Simulation summary

Q: What does PBEsol give for Sc₂Mn₂NiRh₃ (space group Fmmm)?
A: The energy relative to the composition-weighted average of ScMnRh₂ and ScMnNi₂ in their P4/mmm forms is 3.030 meV per atom, the polycrystalline Poisson's ratio ν (Hill average) is 0.323, the aggregate compressional wave velocity VP is 5.543 km s⁻¹, the transverse acoustic velocity vT in polycrystalline form is 2.832 km s⁻¹ and the θD^el is 388.1 K.